Computed values

r2SCAN gives In6NPAs4 (space group Pm) a calculated E_gap (HOMO-LUMO) of 0.000 eV.

HSE12s gives neutral Sb_i in Al6As5Sb (space group R3, No. 146) (48-site supercell) a calculated max. energy gap near EF of 0.762 eV, a calculated E_gap (HOMO-LUMO) of 0.579 eV, a net spin magnetization integrated over the cell of 1 μ_B and a maximum site-projected spin moment of 0.308 μ_B.

PBEsol predicts that NaLiBa2Nb4O12 (space group I4/mmm, No. 139) has a density of states within about 0.4 eV of the Fermi energy of 0.172 states/eV per atom.

HSE03 gives the (100) surface of Ag2AlBSe4 (space group I-4) (14.4 Å film) a CBM depth below vacuum of 4.7 eV.

HSE06 predicts that the (100) surface of Ag2SiSe3 (space group Cmc2_1, No. 36) (18.0 Å thick film) has a calculated smallest valence-to-conduction band gap at the same k-point of 2.009 eV.

HSE06 gives In_Cd (site 2 of 7) in MgCd7S4Se4 (space group P1, No. 1) (1 in every 14 substituted) (remark: doubtful: it includes the strain energy of another functional's geometry) an energy of substitution of 1.1 eV.

HSE06 predicts that the (100) surface of Ga3Al2P3Sb2 (space group Imm2, No. 44) (8.1 Å thick film) has a γ_surf of 0.7 J/m2.

PBEsol predicts that neutral Vac_B in Hf3B2Bi (space group P6_3/mmc, No. 194) (36-site supercell) has a density of states within about 0.4 eV of the Fermi energy of 0.379 states/eV per atom.